{"compound": "a Si dangling bond (backed by two O and one Si) near the interface of SiO2 on Si0.75Ge0.25(110) strained to Si", "system": "1.4 Å into the amorphous SiO2 from interface 1, total charge 0, reaction: Si-H + HCl → Si-Cl + H2", "method": "HSE06 + transition-state theory with a kT/h prefactor", "remark": "one path at one site in one model; the products have a lower arrangement; not checked against measurements", "log10 of the zero-point-corrected reverse rate per second (at 125 °C)": -7.3, "log10 of the zero-point-corrected reverse rate per second (at 400 °C)": 1.2}
{"compound": "near-interface Si dangling bond with three C back-bonds at nitrided SiO₂ on polar-face 4H-SiC", "system": "0.7 Å into the 4H-SiC from interface 1, the Si face, (0001), of 4H-SiC against nitrided SiO2, total charge 0, reaction: Si-H + HF → Si-F + H2", "method": "RPBE + transition-state theory with a kT/h prefactor", "remark": "one path at one site in one model; the products have a lower arrangement; not checked against measurements", "log10 of the zero-point-corrected reverse rate per second (at 125 °C)": -19.2, "log10 of the zero-point-corrected reverse rate per second (at 400 °C)": -5.8}
{"compound": "missing O atom near the interface of amorphous Hf₀.₅Zr₀.₅O₂ with amorphous SiO₂", "system": "1.2 Å into the amorphous Hf0.5Zr0.5O2 from interface 1, total charge 0, reaction: the O vacancy + H2 → 2 H on its cations", "method": "r2SCAN + transition-state theory with a kT/h prefactor", "remark": "one path at one site in one model; the H2 is bound to the site; not checked against measurements", "log10 of the zero-point-corrected reverse rate per second (at 125 °C)": -10.3, "log10 of the zero-point-corrected reverse rate per second (at 400 °C)": -0.6}
{"compound": "missing O atom near the interface of amorphous La₂O₃ with amorphous HfO₂", "system": "0.5 Å into the amorphous HfO2 from interface 1, total charge 0, reaction: the O vacancy + H2 → 2 H on its cations", "method": "HISS + transition-state theory with a kT/h prefactor", "remark": "one path at one site in one model; may include a change elsewhere in the stack; a lower spin state wasn't relaxed; not checked against measurements", "log10 of the zero-point-corrected reverse rate per second (at 125 °C)": -34.3, "log10 of the zero-point-corrected reverse rate per second (at 400 °C)": -14.8}
{"compound": "missing O atom near the interface of amorphous HfO₂ with amorphous SiO₂", "system": "0.6 Å into the amorphous HfO2 from interface 2, total charge +2, reaction: H in the O vacancy + H on a nearby anion → the vacancy + H2", "method": "r2SCAN + transition-state theory with a kT/h prefactor", "remark": "one path at one site in one model; may include a change elsewhere in the stack; an end point may not be fully relaxed; the products have a lower arrangement; not checked against measurements", "log10 of the zero-point-corrected reverse rate per second (at 125 °C)": 0.0, "log10 of the zero-point-corrected reverse rate per second (at 400 °C)": 5.5}
{"compound": "Ge dangling bond with three Ge back-bonds in the near-interface region of Ge(001) covered by Al₂O₃", "system": "0.7 Å into the Ge from interface 1, the upper (001) face of Ge against Al2O3, total charge 0, reaction: Ge-H → bare Ge + H on a nearby anion", "method": "HSE06 + transition-state theory with a kT/h prefactor", "remark": "one path at one site in one model; not checked against measurements", "log10 of the zero-point-corrected reverse rate per second (at 125 °C)": -1.8, "log10 of the zero-point-corrected reverse rate per second (at 400 °C)": 4.5}
{"compound": "an N dangling bond (backed by two Si) near the interface of Si3N4 on Si(001)", "system": "3.0 Å into the amorphous Si3N4 from interface 1, total charge 0, reaction: N-H + H′2 → N-H′ + HH′", "method": "RPBE + transition-state theory with a kT/h prefactor", "remark": "one path at one site in one model; the products have a lower arrangement; not checked against measurements", "log10 of the zero-point-corrected reverse rate per second (at 125 °C)": -6.2, "log10 of the zero-point-corrected reverse rate per second (at 400 °C)": 1.8}
{"compound": "an O vacancy near the interface of amorphous HfO2 on monolayer WS2", "system": "6.1 Å into the amorphous HfO2 from interface 1, total charge 0, reaction: the O vacancy + H2 → 2 H on its cations", "method": "r2SCAN+rVV10 + transition-state theory with a kT/h prefactor", "remark": "one path at one site in one model; the H2 is bound to the site; not checked against measurements", "log10 of the zero-point-corrected reverse rate per second (at 125 °C)": -6.3, "log10 of the zero-point-corrected reverse rate per second (at 400 °C)": 1.8}
{"compound": "a Si dangling bond (backed by three O) near the interface of SiO2 on Si0.5Ge0.5(001) strained to Si", "system": "3.6 Å into the amorphous SiO2 from interface 2, total charge 0, reaction: Si• + NH3 → Si-NH2 + H", "method": "HSE06 + transition-state theory with a kT/h prefactor", "remark": "one path at one site in one model; the bonds that change differ from those named; an end point may not be fully relaxed; more than one step, with one saddle converged; the products have a lower arrangement; not checked against measurements", "log10 of the zero-point-corrected reverse rate per second (at 125 °C)": 10.0, "log10 of the zero-point-corrected reverse rate per second (at 400 °C)": 11.4}
{"compound": "Ge dangling bond with three Ge back-bonds in the near-interface region of Ge(001) covered by HfO₂", "system": "0.7 Å into the Ge from interface 2, the lower (001) face of Ge against HfO2, total charge +1, reaction: Ge-H → bare Ge + H in a nearby bond", "method": "HISS + transition-state theory with a kT/h prefactor", "remark": "one path at one site in one model; an end point may not be fully relaxed; the path dips below its end; a carrier stays in the bands, so the reacting atoms have another charge; not checked against measurements", "log10 of the zero-point-corrected reverse rate per second (at 125 °C)": 8.7, "log10 of the zero-point-corrected reverse rate per second (at 400 °C)": 10.6}
{"compound": "an As dangling bond (backed by two Ga and one In) near the interface of Al2O3 on In0.5Ga0.5As(110)", "system": "1.1 Å into the In0.5Ga0.5As from interface 2, the lower (110) face of In0.5Ga0.5As against Al2O3, total charge -1, reaction: As-H + H in a bond of the channel → bare As + H2", "method": "r2SCAN + transition-state theory with a kT/h prefactor", "remark": "one path at one site in one model; the products have a lower arrangement; not checked against measurements", "log10 of the zero-point-corrected reverse rate per second (at 125 °C)": -3.4, "log10 of the zero-point-corrected reverse rate per second (at 400 °C)": 3.5}
{"compound": "near-interface In dangling bond back-bonded to two As and two O atoms at Al₂O₃ on In-terminated InAs(001)", "system": "1.0 Å into the InAs from interface 1, the upper cation-terminated (001) face of InAs against Al2O3, total charge 0, reaction: In• + NH3 → In-NH2 + H", "method": "HSE06 + transition-state theory with a kT/h prefactor", "remark": "one path at one site in one model; the released atom ends up bonded, not free; an end point may not be fully relaxed; may include a change elsewhere in the stack; not checked against measurements", "log10 of the zero-point-corrected reverse rate per second (at 125 °C)": 0.9, "log10 of the zero-point-corrected reverse rate per second (at 400 °C)": 6.0}